Calculated properties

## C (space group Fd-3m), substitutional Fe impurity, charge -1, spin 1/2, about C3v symmetry, nucleus: C with 3 C at 1.49 to 1.52 Å and 1 Fe at 1.75 Å, 1.75 Å from the atom with the most spin, mean of 3 alike
HSE results
principal ¹³C hyperfine coupling constant of smallest magnitude: -15.1 MHz
¹³C hyperfine principal value A2 (intermediate in magnitude): -17.6 MHz
¹³C hyperfine tensor eigenvalue with the largest absolute value: -17.7 MHz
core-polarization contribution to the ¹³C isotropic hyperfine coupling constant: 2.40 MHz

## 3C-SiC, B substitutional on Si next to a Si monovacancy, 3C polytype, charge -1, spin 1, about Cs symmetry, nucleus: C with 3 Si at 1.84 to 1.85 Å, 3.4 Å from the atom with the most spin, mean of 2 alike
HSE results
remark: the ground state is unsure; may be spin-contaminated
principal ¹³C hyperfine coupling constant of smallest magnitude: 26.7 MHz
¹³C hyperfine principal value A2 (intermediate in magnitude): 27.3 MHz
¹³C hyperfine tensor eigenvalue with the largest absolute value: 116 MHz
core-polarization contribution to the ¹³C isotropic hyperfine coupling constant: -34.0 MHz